First-principles data

Crystal & Space group & Case & Method & Remark & Result \\
\hline
O$_{3}$W & P4/nmm & - & GGA-PBEsol & doubtful: it includes the strain energy of another functional's geometry & energy difference ΔE with respect to the Pm$\bar{3}$m phase -18.74 meV/atom \\
CMoSiW & P3m1 & - & GGA-PBEsol & - & softest optical mode frequency at q = 0 (negative if unstable) 168.6 cm-1 \\
N$_{8}$Si$_{5}$Ti & F$\bar{4}$3m & - & GGA-PBEsol & without LO-TO splitting & top zone-centre optical mode 983 cm-1 \\
Ba3Nb2SnO9 & Cmmm & - & GGA-PBEsol & - & near-Fermi-level density of states (DOS, window half-width ≈ 0.4 eV) 0.243 states/eV per atom \\
CdSSeZn & Pmm2 & +0.75% biaxial strain in the (100) plane & GGA-PBEsol & - & volume per atom 24 Å³/atom \\
BiO$_{4}$Ta & I4$_{1}$/a & on the lattice of BiVO4 & GGA-PBE & - & mean nearest-neighbor separation 1.959 Å; average Ta-site bond length (4 nearest neighbors) 1.877 Å \\
S$_{4}$SnTi & P3m1 & on the lattice of ZrSnS4 & GW (G₀W₀@PBE) & - & computed band gap E$_{g}$ 1.5 eV \\
SSe$_{2}$Sn$_{3}$ & P$\bar{3}$m1 & - & GGA-PBEsol & - & a-axis length 4.154 Å; unit-cell parameter c 10.16 Å; mass per unit volume 5.972 g/cm^3; mean nearest-neighbor separation 2.923 Å; shortest bond length from Se to its first coordination sphere 2.963 Å; distance from Se to its farthest first-shell neighbor 2.965 Å \\
C$_{7}$Ge & P$\bar{4}$3m & +1% biaxial strain in the (001) plane & GFN1-xTB (tight binding) & - & volume per atom 7 Å³/atom \\
In2AlAs3 & P3m1 & - & r²SCAN & - & volume per atom 27 Å³/atom \\
AsSbSe$_{2}$Te & - & isolated sheet & PBE+D3(BJ) & - & ionization potential 5.3 eV \\
ordered Ge$_{0.25}$Si$_{0.75}$O$_{2}$ & C2/m & at 2 GPa & GGA-PBEsol & - & electron effective mass 0.45 m₀ \\
MoSeTe & R3m & - & SevenNet-0+D3(BJ) (machine-learned potential) & - & Hill shear modulus 18.53 GPa; modulus of elasticity (Hill average) 49.78 GPa; single-crystal elastic constant C11 115.4 GPa; single-crystal elastic constant C12 68.01 GPa; single-crystal elastic constant C13 21.36 GPa; single-crystal elastic constant C33 65.75 GPa \\
C$_{2}$MoSi & Amm2 & Pm order with 67% unlike pairs & GGA-PBE & - & mass per unit volume 5.180 g/cm^3; mean nearest-neighbor separation 1.948 Å \\
AlB2N2P & Cm & -1% uniaxial strain along [001] & PBE+D3(BJ) & - & static relative permittivity 10 \\
CoFeNi$_{2}$ & F$\bar{4}$3m & at 6 GPa & GGA-PBE & - & a-axis length 5.582 Å; mass per unit volume 8.867 g/cm^3; mean nearest-neighbor separation 2.417 Å; shortest bond length from Co to its first coordination sphere 2.417 Å; distance from Co to its farthest first-shell neighbor 2.417 Å; ΔV/V$_{0}$ -2.916 % \\